DFT results

According to r2SCAN, a (100) slab of BaZnO2 (barium zincate) in No. 62 (11.9 Å slab) has a surface energy of 1.05 J/m2.
At the r2SCAN level, a ZnPt5Ti4(101) slab in No. 123 (11.1 Å slab) shows a surface energy of 2.23 J/m2.